| Formula | System | Method | Remark | Result |
|---|---|---|---|---|
| amorphous-phase ZnSnO3 | reaction Sn-O + HF → Sn-F + H-O of one molecule with one Sn-O bond, at a representative 2.08 Å Sn–O bond, with the attacked Sn coordinated by 6 O, and the leaving O by 2 Zn and 2 Sn at 100°, 102° and 129° to that bond | PBE0-D3(BJ) on r2SCAN+rVV10 geometries | a learned potential made the glass | calculated electronic gap of the cell at k = 0 before the gas molecule enters 3.13 eV |
| amorphous-phase Zn2SiO4 | reaction Si-O + H2 → Si-H + H-O of one molecule with one Si-O bond, one typical scissile bond of 1.68 Å, first coordination shell of the attacked Si: 4 O, of the leaving O: 1 Si, 3 Zn at 87°, 108° and 108° from the bond | PBE0-D3(BJ) on r2SCAN+rVV10 geometries | a learned potential made the glass; reducing the cations instead may be far more favourable; the highest of 2 saddles | calculated E_LUMO − E_HOMO at Γ for the TS cell 4.75 eV |
| amorphous-phase LaAlO3 | reaction La-O + HBr → La-Br + H-O of one molecule with one La-O bond, for one 2.79 Å bond chosen for a low-energy transition state, attacked La bonded to 6 O, leaving O bonded to 4 La at 87°, 127° and 130° to that bond | PBE0-D3(BJ) on r2SCAN+rVV10 geometries | a learned potential made the glass | calculated electronic gap of the cell at k = 0 before the gas molecule enters 6.04 eV |
| amorphous-phase Ta3N5 | reaction Ta-N + H2S → Ta-SH + H-N of one molecule with one Ta-N bond, breaking one 1.94 Å bond picked to give a low-energy product, where the target Ta has 5 bonds to N and the outgoing N has 3 to Ta, the breaking one meeting the others at 100° and 102° | PBE0-D3(BJ) on r2SCAN+rVV10 geometries | a learned potential made the glass | calculated electronic gap of the cell at k = 0 before the gas molecule enters 3.08 eV |
| amorphous-phase Zr2Al2O7 | reaction Zr-O + HBr → Zr-Br + H-O of one molecule with one Zr-O bond, at a representative 2.19 Å Zr–O bond, with the attacked Zr coordinated by 7 O, and the leaving O by 1 Al and 3 Zr at 101°, 105° and 114° to that bond | PBE0-D3(BJ) on r2SCAN+rVV10 geometries | a learned potential made the glass | calculated electronic gap of the cell at k = 0 before the gas molecule enters 6.10 eV; calculated Γ-point band gap of the supercell in the pre-reaction complex 5.62 eV |
| amorphous TeO2 | reaction Te-O + NH3 → Te-NH2 + H-O of one molecule with one Te-O bond, at one 1.99 Å bond picked as typical, with the attacked Te bonded to 4 O, and the leaving O to 2 Te at an angle of 123° to the bond | PBE0-D3(BJ) on r2SCAN+rVV10 geometries | a learned potential made the glass | calculated electronic gap of the cell at k = 0 before the gas molecule enters 4.59 eV; calculated Γ-point band gap of the supercell in the pre-reaction complex 4.38 eV |
| amorphous SnO2 | reaction Sn-O + CH3OH → Sn-OCH3 + H-O of one molecule with one Sn-O bond, at one 1.92 Å bond picked for a low transition state, with the attacked Sn bonded to 6 O, and the leaving O to 2 Sn at an angle of 140° to the bond | PBE0-D3(BJ) on r2SCAN+rVV10 geometries | a learned potential made the glass; the attacked bond doesn't fully break | calculated E_LUMO − E_HOMO at Γ for the TS cell 2.77 eV; calculated supercell band gap at Γ in the product state 2.78 eV |
| amorphous SiOCN with 11% H (modelled as Si40O40N18C10H14) | reaction Si-N + CH3OH → Si-OCH3 + H-N of one molecule with one Si-N bond, at one 1.72 Å bond picked as typical, with the attacked Si bonded to 2 O and 2 N, and the leaving N to 3 Si at angles of 122° and 127° to the bond | PBE0-D3(BJ) on r2SCAN+rVV10 geometries | the glass is a bond-switching model; the attacked bond doesn't fully break | calculated E_LUMO − E_HOMO at Γ for the TS cell 5.95 eV; calculated supercell band gap at Γ in the product state 5.76 eV |